DFT results

1. SnSiO4 (F-43m): HSE03 computed bandgap energy 4.5 eV